r2SCAN run on copper rhodium tin sulfide (CuRhSnS4) (#91), (100) surface plane finished: E_surf = 0.77 J m⁻²
r2SCAN+rVV10 run on arsenopyrite (iron sulfarsenide) finished: Wulff shape elongation = 1.03, flatness of the crystal's equilibrium form = 1.106, percentage of total facet area from the dominant form in the equilibrium morphology = 25 %, Wulff-shape surface energy Σγ_hkl A_hkl/ΣA_hkl = 1.62 J m⁻², E_f of a 5 nm nanoparticle = -0.221 eV per atom, Wadell sphericity of the Wulff polyhedron = 0.92
r2SCAN run on palladium germanide (Pd4Ge) (#2), (113) surface plane finished: E_surf = 1.41 J m⁻²
r2SCAN run on LaMgRu intermetallic (#64) finished: bulk modulus = 53 GPa